Simulation summary

Formula; Space group; System; Functional; Result
Au₆PdTi; C2/m, No. 12; -; BEEF-vdW; electronic DOS in a window of about ±0.4 eV centered on the Fermi energy 0.608 states/eV per atom
Al₃As₂Sb; Pm, No. 6; Vac_As× (site 4 of 4), 48-atom host supercell; DFT-r2SCAN; "total spin magnetic moment of the cell 1 μB; maximum local spin moment 0.135 μB"